{"compound": "Co3OsIr2", "space_group": "Amm2", "method": "DFT (r2SCAN)", "shear modulus [GPa]": 134, "Young's modulus [GPa]": 348}
{"compound": "Ta11TcGe24", "space_group": "C222", "method": "DFT (r2SCAN)", "shear modulus [GPa]": 118, "Young's modulus [GPa]": 285}
{"compound": "MnFeSnSb2(PO4)6", "space_group": "R3", "method": "r2SCAN+U", "shear modulus [GPa]": 42, "Young's modulus [GPa]": 105}
{"compound": "Ni2GeSi", "space_group": "Pmc21", "method": "DFT (r2SCAN)", "shear modulus [GPa]": 81, "Young's modulus [GPa]": 208}
{"compound": "Li2AgMg2In3S8", "space_group": "P-4", "method": "DFT (r2SCAN)", "shear modulus [GPa]": 18, "Young's modulus [GPa]": 48}
{"compound": "CaCuAl", "space_group": "Imma", "method": "DFT (r2SCAN)", "shear modulus [GPa]": 44, "Young's modulus [GPa]": 107}
{"compound": "TiFeP", "space_group": "Pnma", "method": "DFT (r2SCAN)", "shear modulus [GPa]": 111, "Young's modulus [GPa]": 273}
{"compound": "CaHgMo2O8", "space_group": "I-4", "method": "DFT (r2SCAN)", "shear modulus [GPa]": 26, "Young's modulus [GPa]": 72}
{"compound": "NaMgH3", "space_group": "P63/mmc", "method": "r2SCAN+rVV10", "shear modulus [GPa]": 19, "Young's modulus [GPa]": 48}
{"compound": "Ge3Si5", "space_group": "Pmma", "method": "r2SCAN+rVV10", "shear modulus [GPa]": 64, "Young's modulus [GPa]": 154}
{"compound": "Ca9Cd2CoZr12O36", "space_group": "P1", "method": "DFT (r2SCAN)", "shear modulus [GPa]": 58, "Young's modulus [GPa]": 154}
{"compound": "Mg11V10O21", "space_group": "C2/m", "method": "DFT (r2SCAN)", "shear modulus [GPa]": 114, "Young's modulus [GPa]": 283}
{"compound": "Sr5Ir4As4Br2F4", "space_group": "P4/nmm", "method": "r2SCAN+rVV10", "shear modulus [GPa]": 40, "Young's modulus [GPa]": 101}
{"compound": "RbHf5N6", "space_group": "P63/mmc", "method": "DFT (r2SCAN)", "shear modulus [GPa]": 116, "Young's modulus [GPa]": 288}
{"compound": "Ti2TaMo3Ru", "space_group": "Pnma", "method": "DFT (r2SCAN)", "shear modulus [GPa]": 84, "Young's modulus [GPa]": 224}
{"compound": "AgPHSF", "space_group": "P21/c", "method": "DFT (r2SCAN)", "shear modulus [GPa]": 11, "Young's modulus [GPa]": 28}
{"compound": "BeCl2", "space_group": "R3m", "method": "r2SCAN+rVV10", "shear modulus [GPa]": 16, "Young's modulus [GPa]": 41}
{"compound": "Ba9Bi2S6", "space_group": "P-31m", "method": "r2SCAN+rVV10", "shear modulus [GPa]": 17, "Young's modulus [GPa]": 44}
{"compound": "YPaO4", "space_group": "Fd-3m", "method": "DFT (r2SCAN)", "shear modulus [GPa]": 94, "Young's modulus [GPa]": 244}
{"compound": "FeSi16C15", "space_group": "Cm", "method": "DFT (r2SCAN)", "shear modulus [GPa]": 162, "Young's modulus [GPa]": 385}
{"compound": "Ga4GeSb2Te", "space_group": "I-42m", "method": "r2SCAN+rVV10", "shear modulus [GPa]": 34, "Young's modulus [GPa]": 85}
{"compound": "Mg3AgB4", "space_group": "P-6m2", "method": "DFT (r2SCAN)", "shear modulus [GPa]": 80, "Young's modulus [GPa]": 194}
{"compound": "NiGaGe", "space_group": "R-3m", "method": "DFT (r2SCAN)", "shear modulus [GPa]": 41, "Young's modulus [GPa]": 110}
{"compound": "Nb4Pt4In3Ga", "space_group": "P-43m", "method": "DFT-PBEsol", "shear modulus [GPa]": 68, "Young's modulus [GPa]": 179}